Calculated properties

At the HSE06 on r2SCAN geometries level, a Ga atom (bonded to 5 O; 3.14 Å from the defect) at interstitial H (charge +1; as a hydroxyl; nearest metals Ga at 2.4 Å, Zn at 2.6 Å, Ga at 2.6 Å, In at 2.7 Å and In at 2.7 Å) in melt-quenched amorphous InGaZnO<sub>4</sub> (quench rate 270 K/ps) (remark: such values missed their lab check; a learned potential made the glass) shows a quadrupole coupling C_Q of ⁷¹Ga of 17.1 MHz.